Calculated properties

Task: estimate the result of a mean-field microkinetic model on rev-vdW-DF2 (worse than guessing on published processes) for thermal ALD of TiSi₂ with TiF₄ precursor followed by SiH₂Cl₂ co-reactant on TiSi₂(021) (C49 phase, Si termination, a < c < b) (doses: 10 Pa for 2 s then 100 Pa for 10 s, with 5 s purges) (remark: this model missed its lab check; some by-products' volatility is assumed; saturation is unsure, as dense layers rebuild the surface; self-limited growth).
Answer: net Si deposition per ALD cycle at 300 °C 0.91 atoms/nm² and net Ti deposition per ALD cycle at 300 °C 0.46 atoms/nm²